Simulation summary

Calculations on the reaction Ni(iPr-amd)* + H* → Ni* + HiPr-amd* on Si-terminated NiSi2(111) (HiPr-amd: N,N'-diisopropylacetamidine, iPr-amd: N,N'-diisopropylacetamidinate) with rev-vdW-DF2 (remark: a much lower path may exist) yield a Ni-N distance in the transition state (breaking bond) of 2.13 Å, a N-H distance in the transition state (forming bond) of 1.45 Å, a magnitude of the transition state's imaginary frequency (rigid slab) of 969 cm-1, a net Bader charge on the adsorbate in the transition state of -0.82 e and a zero-point correction to the forward barrier of -0.11 eV.
Calculations on surface-mediated loss of the CH3N(CH3)CH2CHN(CH3)CH3 ligand, Ni(CH3N(CH3)CH2CHN(CH3)CH3)* → Ni* + CH3N(CH3)CH2CHN(CH3)CH3*, on Al/Ni-terminated NiAl(110) with rev-vdW-DF2 (remark: the saddle has no imaginary mode on a rigid slab; DFT didn't follow the whole path) yield a Ni-N distance in the transition state (breaking bond) of 2.94 Å, a net Bader charge on the adsorbate in the transition state of -1.26 e and a zero-point correction to the forward barrier of -0.06 eV.
With rev-vdW-DF2, we obtain for the reaction Ni(CH3N(CH3)CHCH(CH3)O)* → Ni* + CH3N(CH3)CHCH(CH3)O* on Ni/Si-terminated NiSi(111) a Ni-N distance in the transition state (breaking bond) of 2.83 Å, a magnitude of the transition state's imaginary frequency (rigid slab) of 241 cm-1, a net Bader charge on the adsorbate in the transition state of -1.02 e and a zero-point correction to the forward barrier of -0.07 eV.
With rev-vdW-DF2, we obtain for the reaction Ni(Me-amd)* + O* → Ni* + CH3NC(CH3)(O)NCH3* on Ni(111) (Me-amd: N,N'-dimethylacetamidinate) a Ni-N distance in the transition state (breaking bond) of 3.73 Å, a C-O distance in the transition state (forming bond) of 1.66 Å, a magnitude of the transition state's imaginary frequency (rigid slab) of 345 cm-1, a net Bader charge on the adsorbate in the transition state of -1.20 e and a zero-point correction to the forward barrier of -0.06 eV.
Calculations on the reaction Ni(dmap)* + H* → Ni* + Hdmap* on Ni-terminated δ-Ni2Si(100) (axes b < a < c) (Hdmap: 1-dimethylamino-2-propanol, dmap: 1-dimethylamino-2-propoxide) with rev-vdW-DF2 (remark: the saddle is only one stage's, and another may be higher; DFT didn't follow the whole path) yield a Ni-N distance in the transition state (breaking bond) of 2.06 Å, a O-H distance in the transition state (forming bond) of 1.57 Å, a magnitude of the transition state's imaginary frequency (rigid slab) of 669 cm-1, a net Bader charge on the adsorbate in the transition state of -0.32 e and a zero-point correction to the forward barrier of -0.06 eV.